First-principles data

| Compound | Symmetry | System | Theory | Remark | Result |
|---|---|---|---|---|---|
| hydroxylated wurtzite ZnO(0001), with 5.6 bridging OH per nm² | - | surface Zn atom (bonded to 3 O, and to O of the adsorbate; 1.4 Å below the adsorbate-free surface's top heavy atom) beside intact adsorbed acetylacetone (enol), coverage 0.92 per nm² | r2SCAN on r2SCAN+rVV10 geometries | the slab has an unscreened polarization field; at best metastable, as a reacted form is lower; a bond of the surface opens | Bader charge on Zn in the ground state 1.28 e; final-state Bader charge of Zn, including the core-hole charge 1.87 e |
| β-Ga2O3 | C2/m | Ti on Ga's site next to Zn on Ga's site, charge 0, on the Ga site with 6 O at 1.94 to 2.07 Å, atom: Zn with 6 O at 1.98 to 2.26 Å, part of the defect | r2SCAN meta-GGA | - | ground-state Bader charge of Zn 1.39 e |